With r2SCAN+rVV10, we obtain for Ba3In2SnBi6 (P-3m1) a ħω_p (intraband, unscreened) of 4.08 eV, a smallest eigenvalue of the unscreened plasma frequency tensor of 2.24 eV, an energy of the lowest plasmon mode of 10.55 eV, a plasmonic quality factor −ε1/ε2 at 633 nm of 0.31, a solar absorptance of an opaque sample of 38 % and a visible light transmittance of a 10 nm film of 25 %.